LAK on r²SCAN geometries predicts that an O vacancy (charge +1) in InGaZnO$_4$ (amorphous, quench rate = 270 K/ps) (remark: not checked against measurements; a learned potential made the glass; such forms are almost never the stable ones; some sites may ionize in a larger cell; some sites aren't minima in HSE06; some sites ionize in HSE06) has an average overall EPR linewidth (standard deviation) from In, Ga and H hyperfine interactions for 26 sites of 190.3 mT, a total In, Ga and H hyperfine broadening of the ESR signal (1σ), lowest of 26 sites of 7.8 mT, a largest overall EPR linewidth (standard deviation) from In, Ga and H hyperfine interactions across 26 sites of 539.7 mT and a site-to-site variability (1σ) of the overall EPR envelope width, taken as a standard deviation, from In, Ga and H hyperfine structure (26 sites) of 153.0 mT. rev-vdW-DF2 with HSE06 band edges gives a P substitutional on Hf in hafnium oxide (Pca2$_1$, no. 29) (atoms exchanged with reservoirs of the pure elements) (remark: not checked against measurements) a defect formation energy E^f for a mid-gap Fermi level of 7.11 eV and a most stable charge state with the Fermi level at midgap of -1 e. rev-vdW-DF2 gives cyclo[C(CHCH)CHCHCHCHCH]* on Ru(10$\bar{1}$5) (remark: this method missed its lab check) a reaction energy of formation from gaseous CH$_4$ and gaseous H$_2$ of 5.49 eV. HSE06-D3(BJ)//r²SCAN+rVV10 gives the etch step (*O)3SiF + HF(g) + iPrOH(g) → (*O)2SiF2 + *OH + CH3(CH(CH3)(OH))(g) (HF breaking the Si-O back bond, with iPrOH as the proton's relay) on α-cristobalite SiO$_2$(101) surface with 4.9 single silanols/nm² (simulation cell of 1.63 nm²) (remark: not checked against measurements) a coadsorption energy E$_{coads}$ of both reactant molecules (negative = bound) of -1.37 eV, a reaction energy from separated reactants to separated products of 0.19 eV, a ΔE$_{rxn}$ (separated reactants → separated products, best site found) of -0.31 eV and a relative energy of the adsorbed product state (separated reactants = 0) of -0.54 eV.